DFT results

The (110) surface of Cs2AgRhF6 (Fm-3m) (12.4 Å film) was studied in r²SCAN, where its conduction band minimum below the vacuum level equals 3.99 eV.
Within HSE06+D3, a two-dimensional (2D) nanosheet of SrMg₂I₆ (C2/m) (2-layer) is found to have a conduction band minimum below the vacuum level of 2.66 eV.
Within HSE, the Gd₃CuO₆ (110) surface (P1̄) (5.9 Å thick layer) (remark: doubtful: the cells may differ in a second way, such as a distortion that only some of them made, so their differences needn't come from the stated change) is found to have a conduction band minimum below the vacuum level of 4.15 eV.
Within HSE, the magnesium acetylide (110) surface (P4₂/mnm) (13.9 Å thick layer) is found to have a conduction band minimum below the vacuum level of 3.62 eV.
Within HISS, the (001) surface of CsBeF3 (P212121) (12.9 Å film) is found to have a conduction band minimum below the vacuum level of 0.41 eV.
the Ag₂HgGeTe₄ (100) surface (I4̄2m) (15.8 Å thick layer) was studied in GGA-PBEsol, where its conduction band minimum below the vacuum level equals 4.84 eV.
the AgVF₆ (100) surface (C2/m) (11.8 Å thick layer) was studied in MS1, where its conduction band minimum below the vacuum level equals 6.37 eV.
The (001) surface of LaAsP (P21/c) (10.1 Å film) was studied in GGA-PBEsol, where its conduction band minimum below the vacuum level equals 3.34 eV.
The (010) surface of ScNb2O6 (P21/c) (9.5 Å film) was studied in MS-PBEl, where its conduction band minimum below the vacuum level equals 3.94 eV.
Within HSE, the AgCuIn₂S₄ (100) surface (I4̄2m) (14.1 Å thick layer) is found to have a conduction band minimum below the vacuum level of 5.40 eV.
Within HSE, the ordered Mg₀.₅Hg₀.₅Te (112̄0) surface (P3m1) (6.9 Å thick layer) is found to have a conduction band minimum below the vacuum level of 3.53 eV.
the Ca₂MgO₃ (112̄0) surface (P3̄m1) (4.9 Å thick layer) was studied in GGA-PBEsol, where its conduction band minimum below the vacuum level equals 2.01 eV.
Within TASK, the FeSeS (010) surface (P2₁/c) (13.8 Å thick layer) is found to have a conduction band minimum below the vacuum level of 3.96 eV.
Within r²SCAN+D4, a neutral missing Si atom in a sheet of AlPSiS (48-atom simulation cell) (remark: doubtful) is found to have a conduction band minimum below the vacuum level of 5.59 eV.
the ordered In₀.₇₅Ga₀.₂₅P₀.₂₅As₀.₇₅ (112̄0) surface (P3m1) (10.5 Å thick layer) was studied in PBEsol+D3(BJ), where its conduction band minimum below the vacuum level equals 4.04 eV.
Within r²SCAN, a two-dimensional (2D) nanosheet of hafnium pentatelluride is found to have a conduction band minimum below the vacuum level of 4.38 eV.
The (11-20) surface of LaScO3 (P-6m2) (11.9 Å film) was studied in LDA, where its conduction band minimum below the vacuum level equals 4.35 eV.
Within r²SCAN+rVV10, the La₂NiTiO₆ (010) surface (P2₁/c) (8.3 Å thick layer) is found to have a conduction band minimum below the vacuum level of 3.60 eV.
the RbLi₂BiCl₆ (112̄0) surface (R3̄) (13.1 Å thick layer) was studied in LDA (remark: doubtful: the cells may differ in a second way, such as a distortion that only some of them made, so their differences needn't come from the stated change), where its conduction band minimum below the vacuum level equals 3.90 eV.
The (010) surface of Pb4SnS4Se (Cm) (8.4 Å film) was studied in LDA, where its conduction band minimum below the vacuum level equals 3.52 eV.
Within HSEsol, the ordered Ga₀.₂Al₀.₈P₀.₈As₀.₂ (010) surface (Cm) (5.8 Å thick layer) is found to have a conduction band minimum below the vacuum level of 4.98 eV.
the zirconium disulfide (100) surface (P2₁/m) (19.2 Å thick layer) was studied in r²SCAN, where its conduction band minimum below the vacuum level equals 4.82 eV.
the yttrium disulfide (001) surface (P2₁/c) (15.4 Å thick layer) was studied in GGA-PBEsol, where its conduction band minimum below the vacuum level equals 4.06 eV.
Within HISS, the Ag₂SiSeTe₂ (010) surface (Cmc2₁) (7.4 Å thick layer) is found to have a conduction band minimum below the vacuum level of 3.77 eV.
the Hg₃STe₂ (100) surface (Cmc2₁) (20.0 Å thick layer) was studied in r²SCAN, where its conduction band minimum below the vacuum level equals 4.80 eV.
the SnHg₃S₄ (100) surface (I4̄2m) (12.0 Å thick layer) was studied in r²SCAN, where its conduction band minimum below the vacuum level equals 4.28 eV.
A two-dimensional (2D) nanosheet of Bi₂Se₂Te was studied in rMGGAC (remark: doubtful), where its conduction band minimum below the vacuum level equals 4.23 eV.
The (11-20) surface of GaAl3As2Sb2 (P3m1) (8.3 Å film) was studied in GGA-PBEsol, where its conduction band minimum below the vacuum level equals 3.86 eV.
A two-dimensional (2D) nanosheet of InCrS₃ (Cmc2₁) (2-layer) was studied in LDA, where its conduction band minimum below the vacuum level equals 5.28 eV.
the InGaAlP₃ (110) surface (Cmc2₁) (11.6 Å thick layer) was studied in PBEsol+D3(BJ), where its conduction band minimum below the vacuum level equals 3.79 eV.
A two-dimensional (2D) nanosheet of GeAsSe (C2/m) (3-layer) was studied in LDA, where its conduction band minimum below the vacuum level equals 4.33 eV.
the barium nitride hydride (112̄0) surface (P3̄m1) (9.6 Å thick layer) was studied in LDA, where its conduction band minimum below the vacuum level equals 1.35 eV.